DFT results

perovskite SrTiO3 with 1 Ga for Ti and 1 Ta for Ti in 8 formula units (lowest arrangement found, stress-free, space group R3) was studied in DD-PBE0 on r2SCAN+rVV10 geometries (remark: not checked against measurements), where its computed band gap equals 3.54 eV.